DFT results

r2SCAN predicts that B2 TiRu (Pm-3m) (remark: doubtful) has an elastic Debye temperature of 507.6 K. PBEsol gives Mg2AgGaSeS3 (Cm) an elastic Debye temperature of 266.2 K. r2SCAN gives Ca2IrO4 (I4/mmm) an elastic Debye temperature of 430.4 K. PET-OMat-S (machine-learned potential) gives In4AlAs5 (Cm) an elastic Debye temperature of 255.3 K. r2SCAN gives YAl3O6 (R-3) an elastic Debye temperature of 776.4 K. r2SCAN predicts that Hf2ZrPd4Ge2Si2 (Immm) has an elastic Debye temperature of 386.9 K. r2SCAN gives PbLaFeSnO6 (Pc) (remark: not the ground state) an elastic Debye temperature of 425.2 K. r2SCAN predicts that Heusler MnRh2Si has an elastic Debye temperature of 402.2 K. PET-OMAD-S (machine-learned potential) gives GaIn3P2Sb2 (Amm2) an elastic Debye temperature of 229.1 K. r2SCAN gives Sr3PbH2 (Cmcm) (at the lattice parameters of Ca3PbH2) an elastic Debye temperature of 242.6 K. PBEsol predicts that WAs (Pnma) has an elastic Debye temperature of 340.3 K. HSE06 gives TaRhNi2 (P4/mmm) an elastic Debye temperature of 438.4 K. HSE06 gives gallium vanadate (Cmmm) (at the lattice parameters of GaTaO4) an elastic Debye temperature of 602.9 K. r2SCAN gives IrGa (Pnma) an elastic Debye temperature of 238.6 K. r2SCAN gives SrMgAg2Au3 (C2) (at the lattice parameters of CaMgAg2Au3) an elastic Debye temperature of 203.0 K. r2SCAN predicts that Ir6Pt (C2/m) has an elastic Debye temperature of 419.4 K. r2SCAN gives Rb2ScSbTe4 (P2/m) an elastic Debye temperature of 194.0 K. LDA gives NaAlTe2 (P-3m1) an elastic Debye temperature of 242.2 K. PBEsol predicts that Ti3ZrC3 (Cmcm) has an elastic Debye temperature of 726.8 K. HSE06 gives Lu3NbO7 (Pnma) an elastic Debye temperature of 439.0 K. r2SCAN gives Ca2GaSe4 (P21/c) an elastic Debye temperature of 238.2 K. PBEsol predicts that Cd3Hg2S5 (Imm2) has an elastic Debye temperature of 193.1 K. PBEsol predicts that Ni2CuTi5 (Imm2) has an elastic Debye temperature of 295.2 K. PBEsol gives HfV2N3 (P21/m) an elastic Debye temperature of 603.7 K.